{"compound": "Al vacancy near the Si3N4/Al0.25Ga0.75N interface, polar faces of Al0.25Ga0.75N", "system": "in Al0.25Ga0.75N, 3.9 Å from interface 2 (Al0.25Ga0.75N (000-1), N face, against Si3N4), 4 N neighbours", "method": "TASK", "remark": "one site in one model; one charge is only metastable; the defect moves or rebonds away from this site; the same calculation in HSE06 missed its lab check", "transition level above valence band of Al0.25Ga0.75N (+2/+1) [eV]": -0.09}
{"compound": "Al2O3/Al0.25Ga0.75N(0001) interface with a nearby nitrogen vacancy", "system": "Al0.25Ga0.75N side of interface 2, the N-face (000-1) of Al0.25Ga0.75N facing Al2O3, 6.1 Å in, 4 Ga neighbours", "method": "DFT (r2SCAN)", "remark": "one site in one model; the same calculation in HSE06 missed its lab check", "transition level above valence band of Al0.25Ga0.75N (+1/-1) [eV]": 2.73}
{"compound": "Al on Si's site near the interface of SiO2 on the polar faces of Al0.25Ga0.75N", "system": "2.4 Å into the amorphous SiO2 from interface 1, the metal face, (0001), of Al0.25Ga0.75N against SiO2, at a site bonded to 4 O", "method": "hybrid DFT (HSE06)", "remark": "one site in one model; involves a charge at which the stack's own anions bond to each other; this method missed its lab check", "transition level above valence band of Al0.25Ga0.75N (+1/0) [eV]": 0.09, "transition level below conduction band of Al0.25Ga0.75N (+1/0) [eV]": 3.63, "transition level above valence band of amorphous SiO2 (+1/0) [eV]": 1.09, "transition level below conduction band of amorphous SiO2 (+1/0) [eV]": 6.38}